Computed values

At the r2SCAN level, a Li-on-Mg substitution in MgScRh4 (F-43m, cubic) (site fraction 1/4) shows a unit cell dimension a of 7.262 angstrom, a ⟨d⟩ from the doped site to its 16 NNs of 3.034 angstrom and a volume change per atom of -0.420 %.